DFT results

[HSE] cubic diamond (C), oxygen–tin complex (O_{C}–Sn_{C}), charge -1, spin 1/2, about C1 symmetry, nucleus: O with 1 C at 1.30 Å and 1 Sn at 1.84 Å, part of the defect, 1.87 Å from the atom with the most spin: net p-electron spin within the atom's projector augmented-wave sphere = 0.049 electrons
[PW6B95-D3(BJ)//ωB97X-D3(BJ)] post-reactive complex for In(CH3)3 + BBr3 → In(CH3)2Br + BBr2CH3 (ligand exchange, gas phase), multiplicity: singlet (remark: not checked against measurements): relative enthalpy at 298 K (vs. separated reactants) = -176.8 kJ/mol